Computed values

Compound & Case & Method & Remark & Energy referenced to the average over O sites, charge +1 [eV] \\
\hline
interstitial hydrogen in amorphous indium gallium tin oxide (In:Ga:Sn = 4:1:1) & mean over O sites whose first shell is 3 In + 1 Ga & r2SCAN & a learned potential made the glass; not checked against measurements & 0.16 \\